With PBEsol+SOC, we obtain for HfTiNbSn intermetallic [P4mm] (-0.8% isotropic strain within the (001) plane) a near-Fermi-level density of states (DOS, window half-width ≈ 0.2 eV) of 0.712 states/eV per atom, an avg. Fermi velocity vF of 3.770 10⁵ m/s, a total energy per atom referenced to zero strain of 1.629 meV/atom and a ⟨σ∥⟩ (tension positive) of -1.629 GPa.

With TM, we obtain for Ti2CoPt2CuAl2 [P-4m2] (remark: not the ground state) a near-Fermi-level density of states (DOS, window half-width ≈ 0.2 eV) of 0.325 states/eV per atom, a spin polarization P close to the Fermi level of 16.25 % and a maximum site-projected spin moment of 1.562 μ_B.

Calculations on MnNi6Ga [P4/mmm] (-1.6% uniaxial strain along [001]) with rMS-RPBEl yield a near-Fermi-level density of states (DOS, window half-width ≈ 0.2 eV) of 0.586 states/eV per atom, a spin polarization P close to the Fermi level of -21.04 % and a maximum site-projected spin moment of 3.400 μ_B.

With WC, we obtain for Au2CoSn intermetallic [P4/mmm] a near-Fermi-level density of states (DOS, window half-width ≈ 0.2 eV) of 1.255 states/eV per atom, an avg. Fermi velocity vF of 2.576 10⁵ m/s, a spin polarization P close to the Fermi level of -70.84 % and a maximum site-projected spin moment of 1.574 μ_B.

With PBEsol+SOC, we obtain for CoIrCuZn intermetallic [F-43m] a near-Fermi-level density of states (DOS, window half-width ≈ 0.2 eV) of 0.743 states/eV per atom, a maximum site-projected spin moment of 1.656 μ_B and a maximum absolute local orbital moment of 0.106 μ_B.

Calculations on YCd4 intermetallic [Pmma] with HSE06 yield a near-Fermi-level density of states (DOS, window half-width ≈ 0.2 eV) of 0.369 states/eV per atom.

With r2SCAN, we obtain for Bi3Se2S2 [C2/m] a near-Fermi-level density of states (DOS, window half-width ≈ 0.2 eV) of 0.369 states/eV per atom.

With r2SCAN+SOC, we obtain for Ca5Cd4Al intermetallic [P4/mmm] (remark: doubtful) a near-Fermi-level density of states (DOS, window half-width ≈ 0.2 eV) of 0.570 states/eV per atom.